Calculated properties

## KLaSiO4 (Pnma), (010) surface
r2SCAN results
remark: may be polar
surface energy σ: 0.96 J m⁻²

## ScTaFe4 (No. 187), (20-21) face
r2SCAN results
surface energy σ: 2.49 J m⁻²

## Ca2AgIO6 (No. 58), (011) face
r2SCAN results
surface energy σ: 0.69 J m⁻²

## Cu3Ge2Nb2O12 (No. 12), (100) face
r2SCAN+U results
surface energy σ: 1.02 J m⁻²